| Compound | Space group | Method | Remark | Mixing energy relative to Ga2Al2AsSb3 and Ga2In2AsSb3 in the R3m structure [meV/atom] |
|---|---|---|---|---|
| Ga6Al2In4As3Sb9 | Cm, No. 8 | PBE0 | doubtful: it includes the strain energy of another functional's geometry | -5.312 |